Computed values

HSE06 on r2SCAN geometries run on monoclinic β-Ga₂O₃ (C2/m) with 4.17% of the Ga atoms replaced by Zr (1.6×10²¹ cm⁻³), periodic array of neutral dopants, site beside 6 O, at the undoped r2SCAN lattice, site symmetry m, no spin-orbit coupling (remark: not checked against measurements) finished: EF − EC (rigid-band approximation, undoped host at the same electron concentration) = 1.371 eV, Fermi-level density of states N(EF) for the same number of electrons in rigid host bands = 2.2e+21 per eV per cm³
HSE06 on r2SCAN geometries run on 4H-SiC (P63mc) with Sb on 2.78% of the Si sites (1.3×10²¹ cm⁻³), periodic array of neutral dopants, site beside 4 C (quasi-cubic), at the undoped r2SCAN lattice, site symmetry 3m, no spin-orbit coupling (remark: not checked against measurements; another form is close in energy, and other methods may prefer it) finished: penetration of the Fermi level into the conduction band = 0.381 eV
TASK on r2SCAN geometries run on ZnO (P63mc) with Sb on 2.78% of the Zn sites (1.2×10²¹ cm⁻³), periodic array of neutral dopants, at the undoped r2SCAN lattice, site symmetry 3m, no spin-orbit coupling (remark: not checked against measurements; another form is close in energy, and other methods may prefer it) finished: Fermi energy above the conduction band edge for jellium doping of the pure host to the same electron density = 1.150 eV
HSE06 on r2SCAN geometries run on F-doped InGaZnO₄ (R3m, 6.25% of O sites substituted, 3.1×10²¹ cm⁻³), crystal with Ga and Zn in separate layers, periodic array of neutral dopants, site beside 1 Ga and 3 Zn, at the undoped r2SCAN lattice, site symmetry 3m, no spin-orbit coupling (remark: not checked against measurements; another form is close in energy, and other methods may prefer it) finished: EF − EC (rigid-band approximation, undoped host at the same electron concentration) = 2.006 eV, Fermi-level density of states N(EF) for the same number of electrons in rigid host bands = 3.2e+21 per eV per cm³
HSE06 on r2SCAN geometries run on ZnO (P63mc) with Ga on 6.25% of the Zn sites (2.6×10²¹ cm⁻³), periodic array of neutral dopants, at the undoped r2SCAN lattice, no spin-orbit coupling (remark: not checked against measurements) finished: penetration of the Fermi level into the conduction band = 1.841 eV
DFT (r2SCAN) run on Si₃Ge in the P-4m2 structure with 12.5% Sb occupancy of the Ge sublattice (1.5×10²¹ cm⁻³), ordered alloy, periodic array of neutral dopants, at the undoped r2SCAN lattice, no spin-orbit coupling (remark: not checked against measurements) finished: EF − EC (rigid-band approximation, undoped host at the same electron concentration) = 0.539 eV, Fermi-level density of states N(EF) for the same number of electrons in rigid host bands = 7e+21 per eV per cm³
DFT (r2SCAN) run on ZnO:Hf (P6_3mc, N_Hf = 5.9×10²⁰ cm⁻³, substitutional on 1.39% of the Zn sublattice), periodic array of neutral dopants, at the undoped r2SCAN lattice, no spin-orbit coupling (remark: not checked against measurements) finished: penetration of the Fermi level into the conduction band = 1.210 eV
HSE06 on r2SCAN geometries run on Zr-doped InGaZnO₄ (R3m, 25% of Zn sites substituted, 3.1×10²¹ cm⁻³), crystal with Ga and Zn in separate layers, periodic array of neutral dopants, at the undoped r2SCAN lattice, no spin-orbit coupling (remark: not checked against measurements; the Fermi level is uncertain) finished: penetration of the Fermi level into the conduction band = 2.736 eV
HSE06 on r2SCAN geometries run on hexagonal ZnO (P63mc) with La substituting for 2.78% of the Zn atoms (1.2×10²¹ cm⁻³), periodic array of neutral dopants, at the undoped r2SCAN lattice, no spin-orbit coupling (remark: not checked against measurements) finished: EF − EC (rigid-band approximation, undoped host at the same electron concentration) = 1.175 eV, Fermi-level density of states N(EF) for the same number of electrons in rigid host bands = 1.9e+21 per eV per cm³
HSE06 on r2SCAN geometries run on hexagonal ZnO (P63mc) with Y substituting for 2.78% of the Zn atoms (1.2×10²¹ cm⁻³), periodic array of neutral dopants, at the undoped r2SCAN lattice, no spin-orbit coupling (remark: not checked against measurements) finished: EF − EC (rigid-band approximation, undoped host at the same electron concentration) = 1.175 eV, Fermi-level density of states N(EF) for the same number of electrons in rigid host bands = 1.9e+21 per eV per cm³
DFT (r2SCAN) run on In₂O₃ in the Ia-3 structure with 2.08% substitution of O by Cl (9.5×10²⁰ cm⁻³), periodic array of neutral dopants, at the undoped r2SCAN lattice, no spin-orbit coupling (remark: not checked against measurements) finished: Fermi energy above the conduction band edge for jellium doping of the pure host to the same electron density = 1.212 eV
HSE06 on r2SCAN geometries run on 1.0×10²¹ cm⁻³ Sb-doped SiC (polytype 4H, P63mc, Si-site dopant fraction 2.08%), periodic array of neutral dopants, site beside 4 C (hexagonal), at the undoped r2SCAN lattice, site symmetry 3m, no spin-orbit coupling (remark: not checked against measurements; another form is close in energy, and other methods may prefer it) finished: EF − EC (rigid-band approximation, undoped host at the same electron concentration) = 0.329 eV, Fermi-level density of states N(EF) for the same number of electrons in rigid host bands = 6.5e+21 per eV per cm³
HSE06 on r2SCAN geometries run on Se-doped GaAs (F-43m, 8.1×10²⁰ cm⁻³, 3.7% of As sites substituted), periodic array of neutral dopants, at the undoped r2SCAN lattice, no spin-orbit coupling (remark: not checked against measurements; the Fermi level is uncertain; the sampled k-points may miss some valleys) finished: penetration of the Fermi level into the conduction band = 0.867 eV
DFT (r2SCAN) run on Ge-doped GaAs (F-43m, 6.25% of Ga sites substituted, 1.4×10²¹ cm⁻³), periodic array of neutral dopants, at the undoped r2SCAN lattice, no spin-orbit coupling (remark: not checked against measurements; the band is ill-defined at some k-points; the sampled k-points may miss some valleys) finished: penetration of the Fermi level into the conduction band = 0.775 eV
TASK on r2SCAN geometries run on monoclinic β-Ga₂O₃ (C2/m) with 5.56% of the O atoms replaced by F (3.2×10²¹ cm⁻³), periodic array of neutral dopants, site beside 3 Ga (1 of them tetrahedral), at the undoped r2SCAN lattice, site symmetry m, no spin-orbit coupling (remark: not checked against measurements; another form is close in energy, and other methods may prefer it) finished: EF − EC (rigid-band approximation, undoped host at the same electron concentration) = 1.813 eV, Fermi-level density of states N(EF) for the same number of electrons in rigid host bands = 3.6e+21 per eV per cm³
DFT (r2SCAN) run on 3C-SiC (F-43m) with N on 6.25% of the C sites (3.0×10²¹ cm⁻³), periodic array of neutral dopants, at the undoped r2SCAN lattice, no spin-orbit coupling (remark: not checked against measurements) finished: EF − EC (rigid-band approximation, undoped host at the same electron concentration) = 0.960 eV, Fermi-level density of states N(EF) for the same number of electrons in rigid host bands = 5.6e+21 per eV per cm³
TASK on r2SCAN geometries run on bulk Ge (Fd-3m) containing Sb_Ge defects at a site fraction of 1.85% (8.1×10²⁰ cm⁻³), periodic array of neutral dopants, at the undoped r2SCAN lattice, no spin-orbit coupling, conduction band edge taken at L (remark: not checked against measurements) finished: EF − EC (rigid-band approximation, undoped host at the same electron concentration) = 0.458 eV, Fermi-level density of states N(EF) for the same number of electrons in rigid host bands = 3.9e+21 per eV per cm³
HSE06 on r2SCAN geometries run on InGaZnO4 (R3m) with Si on 11.1% of the Ga sites (1.4×10²¹ cm⁻³), crystal with Ga and Zn in separate layers, periodic array of neutral dopants, at the undoped r2SCAN lattice, no spin-orbit coupling (remark: not checked against measurements) finished: EF − EC (rigid-band approximation, undoped host at the same electron concentration) = 1.329 eV, Fermi-level density of states N(EF) for the same number of electrons in rigid host bands = 2e+21 per eV per cm³
HSE06 on r2SCAN geometries run on SnO₂:W (P42/mnm, 4.17% of the Sn sublattice, [W] = 1.1×10²¹ cm⁻³), periodic array of neutral dopants, at the undoped r2SCAN lattice, no spin-orbit coupling (remark: not checked against measurements; dopant states pin the Fermi level, so the carrier count is an estimate) finished: penetration of the Fermi level into the conduction band = 1.051 eV
DFT (r2SCAN) run on Si₃Ge (P-4m2) with 12.5% of the Ge atoms replaced by P (1.5×10²¹ cm⁻³), ordered alloy, periodic array of neutral dopants, at the undoped r2SCAN lattice, no spin-orbit coupling (remark: not checked against measurements; the sampled k-points may miss some valleys) finished: Fermi energy above the conduction band edge for jellium doping of the pure host to the same electron density = 0.534 eV
TASK on r2SCAN geometries run on Ge (Fd-3m) substitutionally doped with 1.4×10²¹ cm⁻³ Bi (3.12 at.%), periodic array of neutral dopants, at the undoped r2SCAN lattice, no spin-orbit coupling, conduction band edge taken at L (remark: not checked against measurements; the Fermi level is uncertain; the sampled k-points may miss some valleys) finished: penetration of the Fermi level into the conduction band = 0.503 eV
DFT (r2SCAN) run on hexagonal ZnO (P63mc) with Sb substituting for 6.25% of the Zn atoms (2.6×10²¹ cm⁻³), periodic array of neutral dopants, at the undoped r2SCAN lattice, site symmetry 1, no spin-orbit coupling (remark: not checked against measurements; another form is close in energy, and other methods may prefer it) finished: Fermi energy above the conduction band edge for jellium doping of the pure host to the same electron density = 1.785 eV
LAK on r2SCAN geometries run on P-4m2 phase of Si₃Ge with bismuth substituted for 2.08% of its silicon atoms (7.5×10²⁰ dopants per cm³), ordered alloy, periodic array of neutral dopants, site beside 2 Si and 2 Ge, at the undoped r2SCAN lattice, site symmetry mm2, no spin-orbit coupling (remark: not checked against measurements; another form is close in energy, and other methods may prefer it; the sampled k-points may miss some valleys) finished: penetration of the Fermi level into the conduction band = 0.294 eV
HSE06 on r2SCAN geometries run on Ge-doped InAs (F-43m, 6.6×10²⁰ cm⁻³, 3.7% of In sites substituted), periodic array of neutral dopants, at the undoped r2SCAN+rVV10 lattice, no spin-orbit coupling (remark: not checked against measurements; the sampled k-points may miss some valleys) finished: Fermi energy above the conduction band edge for jellium doping of the pure host to the same electron density = 1.402 eV
DFT (r2SCAN) run on SnO₂ (tetragonal, P42/mnm) with 1.56% F occupancy of the O site (8.6×10²⁰ cm⁻³), periodic array of neutral dopants, at the undoped r2SCAN lattice, no spin-orbit coupling (remark: not checked against measurements) finished: penetration of the Fermi level into the conduction band = 1.105 eV
HSE06 on r2SCAN geometries run on In2O3 (Ia-3) with F on 4.17% of the O sites (1.9×10²¹ cm⁻³), periodic array of neutral dopants, at the undoped r2SCAN lattice, no spin-orbit coupling (remark: not checked against measurements) finished: Fermi energy above the conduction band edge for jellium doping of the pure host to the same electron density = 1.774 eV
LAK on r2SCAN geometries run on hexagonal GaN (P63mc) with Ge substituting for 6.25% of the Ga atoms (2.7×10²¹ cm⁻³), periodic array of neutral dopants, at the undoped r2SCAN lattice, no spin-orbit coupling (remark: not checked against measurements) finished: EF − EC (rigid-band approximation, undoped host at the same electron concentration) = 1.853 eV, Fermi-level density of states N(EF) for the same number of electrons in rigid host bands = 3.6e+21 per eV per cm³
DFT (r2SCAN) run on Ge-site P-doped Si₃Ge (P-4m2, P/(P+Ge) = 3.12%, N_P = 3.8×10²⁰ cm⁻³), ordered alloy, periodic array of neutral dopants, at the undoped r2SCAN lattice, no spin-orbit coupling (remark: not checked against measurements) finished: EF − EC (rigid-band approximation, undoped host at the same electron concentration) = 0.299 eV, Fermi-level density of states N(EF) for the same number of electrons in rigid host bands = 3.1e+21 per eV per cm³
DFT (r2SCAN) run on In₂O₃ (cubic, Ia-3) with 6.25% W occupancy of the In sublattice (1.9×10²¹ cm⁻³), periodic array of neutral dopants, site beside 6 O, at the undoped r2SCAN lattice, site symmetry 2, no spin-orbit coupling (remark: not checked against measurements; another form is close in energy, and other methods may prefer it) finished: penetration of the Fermi level into the conduction band = 1.624 eV
HSE06 on r2SCAN geometries run on In₂O₃ (cubic, Ia-3) with 6.25% Ti occupancy of the In sublattice (1.9×10²¹ cm⁻³), periodic array of neutral dopants, site beside 6 O, at the undoped r2SCAN lattice, site symmetry 2, no spin-orbit coupling (remark: not checked against measurements; another form is close in energy, and other methods may prefer it) finished: Fermi energy above the conduction band edge for jellium doping of the pure host to the same electron density = 1.774 eV
DFT (r2SCAN) run on SnO₂ (tetragonal, P42/mnm) with 1.04% Cl occupancy of the O site (5.7×10²⁰ cm⁻³), periodic array of neutral dopants, at the undoped r2SCAN lattice, site symmetry mm2, no spin-orbit coupling (remark: not checked against measurements; another form is close in energy, and other methods may prefer it) finished: Fermi energy above the conduction band edge for jellium doping of the pure host to the same electron density = 0.900 eV
HSE06 on r2SCAN geometries run on monoclinic β-Ga₂O₃ (C2/m) with 2.78% of the O atoms replaced by Cl (1.6×10²¹ cm⁻³), periodic array of neutral dopants, site beside 3 Ga (1 of them tetrahedral), at the undoped r2SCAN lattice, site symmetry m, no spin-orbit coupling (remark: not checked against measurements) finished: Fermi energy above the conduction band edge for jellium doping of the pure host to the same electron density = 1.434 eV